First-principles data

Formula	Symmetry	Functional	Remark	Threshold energy for direct absorption of 1 per micrometer [eV]	Theoretical absorption onset energy minus bandgap [eV]	Threshold energy for direct absorption of 10 per micrometer [eV]	α$_{dir}$(589 nm) [per μm]	Ideal solar cell efficiency η (thickness L = 0.5 μm, direct absorption) [%]
K$_2$N$_2$Si	Ibam, orthorhombic	r²SCAN shifted to the HSE06 gap	-	4.52	1.31	5.05	0.00	0.0
Ba$_2$CdO$_7$Si$_2$	P$\bar{4}$2$_1$m, tetragonal	r²SCAN shifted to the HSE06 gap	-	5.68	0.62	6.38	0.00	0.0
C$_{10}$H$_8$CdN$_2$O$_2$S$_2$	P2$_1$/c, monoclinic	r²SCAN+rVV10 shifted to the HSE06 gap	-	3.60	0.06	3.72	0.00	0.9
C15H17AgN2O2S	P-1	r²SCAN+rVV10 shifted to the HSE06 gap	-	4.11	0.12	4.68	0.00	0.0
Fe$_3$Li$_2$O$_8$Sb	P6$_3$mc, hexagonal	r²SCAN+U shifted to the HSE06 gap	-	3.14	0.14	3.89	0.00	2.5
LiEuP3O9	P-1	r²SCAN shifted to the HSE06 gap	-	4.47	1.37	10.31	0.00	0.3
Cl$_6$CsNaTh	P$\bar{3}$1c, trigonal	r²SCAN+rVV10 shifted to the HSE06 gap	-	6.91	0.11	6.99	0.00	0.0
Al$_2$CdO$_6$Si	C2/c, monoclinic	r²SCAN shifted to the HSE06 gap	-	4.54	0.09	6.36	0.00	0.0
Na$_3$S$_3$Si	P2$_1$/c, monoclinic	r²SCAN shifted to the HSE06 gap	-	4.35	0.41	4.49	0.00	0.0
CsDyS$_2$	P6$_3$/mmc, hexagonal	r²SCAN+rVV10 shifted to the HSE06 gap	4f levels left out	3.74	0.67	3.90	0.00	0.3
O$_5$SrUZn	C2/c, monoclinic	r²SCAN shifted to the HSE06 gap + SOC	-	3.75	0.31	4.71	0.00	0.5
C$_{14}$H$_{14}$N$_4$S$_2$	P2$_1$/c, monoclinic	r²SCAN+rVV10 shifted to the HSE06 gap	-	3.25	0.50	3.68	0.00	2.7
K2TlRh3F12	R-3m	r²SCAN shifted to the HSE06 gap	-	2.97	0.15	3.70	0.00	4.7
C$_{14}$H$_{17}$IO$_3$	P$\bar{1}$, triclinic	r²SCAN+rVV10 shifted to the HSE06 gap	-	4.90	0.02	5.02	0.00	0.0
ClISn	Pnma, orthorhombic	r²SCAN+rVV10 shifted to the HSE06 gap	-	3.18	0.03	3.45	0.00	2.9
MgO$_6$Y$_2$Zr	P2$_1$/c, monoclinic	r²SCAN shifted to the HSE06 gap	-	6.40	0.28	6.63	0.00	0.0
Sc2Mo3O12	Pbcn	r²SCAN shifted to the HSE06 gap	-	5.27	0.12	5.48	0.00	0.0
ClH$_4$P	P4/nmm, tetragonal	r²SCAN+rVV10 shifted to the HSE06 gap	-	5.84	0.04	6.20	0.00	0.0
B$_2$O$_6$SnZn	R$\bar{3}$, rhombohedral	r²SCAN shifted to the HSE06 gap	-	5.57	0.43	6.77	0.00	0.0
Ba$_2$MnO$_7$Si$_2$	C2/c, monoclinic	r²SCAN+U shifted to the HSE06 gap	-	5.71	1.08	6.79	0.00	0.0
AgRb$_3$Te$_2$	R$\bar{3}$c, rhombohedral	r²SCAN+rVV10 shifted to the HSE06 gap	-	3.22	0.44	3.71	0.00	2.5
ClI$_2$Na$_3$	Immm, orthorhombic	r²SCAN+rVV10 shifted to the HSE06 gap	-	4.85	0.23	5.96	0.00	0.0
LaNaNiO$_6$W	P2$_1$/m, monoclinic	r²SCAN+U shifted to the HSE06 gap	-	4.59	0.08	4.77	0.00	0.0
LaOS	I4/mmm, tetragonal	r²SCAN shifted to the HSE06 gap	-	3.65	0.61	4.36	0.00	1.9